DFT results

r²SCAN gives EuMgGa3 (I-4m2) a net moment of 1.40 μB per atom.
Experimentally, MnAs (P63/mmc) has a saturation moment per atom of 1.7 μB (NiAs type, 0 K). r²SCAN predicts that α-MnAs (P6$_{3}$/mmc) has a net moment of 1.83 μB per atom.
r²SCAN predicts that Y4CoSb (P21/m) has a net moment of 0.00 μB per atom.
r²SCAN predicts that K3Cr(CN)6 (P21/c) has a net moment of 0.19 μB per atom.